Simulation summary

LAK on r2SCAN geometries gives an O atom (bonded to 3 In and 1 Zn; to 4 In without the defect; 3.84 Å from the defect) at two interstitial H from a split H2 (charge 0; as one H on metal and a hydroxyl; the metals nearest to either H are Zn at 1.6 Å, Zn at 1.9 Å, Ga at 2.3 Å, Zn at 2.5 Å and In at 2.7 Å) in non-crystalline In–Ga–Zn oxide with [In]:[Ga]:[Zn] = 3:1:2 (remark: such values missed their lab check; a learned potential made the glass; includes a lasting rearrangement of the glass) a ¹⁷O quadrupole coupling constant (C_Q) of 2.18 MHz.
r²SCAN gives an O atom (bonded to 3 In and 1 Ga; 3.69 Å from the defect) at interstitial H (charge -1; as H on metal; nearest metals In at 1.7 Å, Ga at 2.6 Å, In at 2.8 Å, In at 3.0 Å and In at 3.4 Å) in a-InGaO (In:Ga = 2:1) (remark: such values missed their lab check; a learned potential made the glass; usually not the lowest form at this charge; includes a lasting rearrangement of the glass) a ¹⁷O quadrupole coupling constant (C_Q) of -2.87 MHz and a ηQ of 0.34.
LAK on r2SCAN geometries predicts that an O atom (bonded to 3 Ga at 1.82 to 1.90 Å) in amorphous Ga-Zn oxide (Ga:Zn = 5:1) (defect-free, quenched sample 6) (remark: such values missed their lab check; a learned potential made the glass) has a ¹⁷O quadrupole coupling constant (C_Q) of 4.68 MHz.
HSE06 on r2SCAN geometries predicts that an O atom (neighbours Ga at 1.85 Å (which has 4 O), Zn at 1.95 Å (4 O), In at 2.14 Å (6 O); 2.57 Å from the defect) at interstitial H (charge -1; as H on metal; nearest metals In at 1.8 Å, Ga at 2.0 Å, Zn at 2.0 Å, Ga at 2.8 Å and Ga at 3.1 Å) in amorphous In-Ga-Zn oxide (In:Ga:Zn = 3:2:1) (remark: such values missed their lab check; a learned potential made the glass; usually not the lowest form at this charge) has a ¹⁷O quadrupole coupling constant (C_Q) of 5.16 MHz and a ηQ of 0.23.